{"compound": "hydroxylated monoclinic HfO2(001) surface bearing 7.6 bridging OH/nm², after 1.9 OH/nm² were substituted by Cl", "system": "reaction OH(surface) + HCl(g) → Cl(surface) + H2O(g), 1.05 nm² cell", "method": "RPBE//r2SCAN+rVV10", "remark": "not checked against measurements", "mean reaction energy between zero coverage and this coverage [eV]": -0.18, "mean energy of reaction for raising the coverage from 0.9 per nm² to this value [eV]": -0.48}